First-principles data

Calculations on the P–B complex (P_{N}–B_{Ga}) in alpha-gallium(III) nitride (charge +1, spin 1/2, about Cs symmetry, nucleus: Ga with 3 N at 1.92 to 1.93 Å and 1 P at 2.26 Å, 2.26 Å from the atom with the most spin) with HSE (remark: this charge is never the stable one; the isotropic part lacks core polarization) yield an isotropic hf interaction constant a of ⁶⁹Ga of -41.3 MHz and a ⁶⁹Ga anisotropic hyperfine parameter b (A∥ = a + 2b) of 3.44 MHz.
Calculations on N on O's site next to S on O's site in β-Ga2O3 (C2/m) (charge 0, spin 1/2, on the O site with 3 Ga at a mean 1.91 Å and the O site with 3 Ga at a mean 1.87 Å, about C1 symmetry, nucleus: Ga with 2 O at 1.82 to 1.84 Å, 1 N at 1.86 Å and 1 S at 2.19 Å, 1.86 Å from the atom with the most spin) with r2SCAN on HSE06 geometries (remark: this charge is never the stable one; the isotropic part lacks core polarization; in a test radical the isotropic part was over 25% off the all-electron value) yield an isotropic hf interaction constant a of ⁶⁹Ga of -135 MHz and a ⁶⁹Ga anisotropic hyperfine parameter b (A∥ = a + 2b) of 2.74 MHz.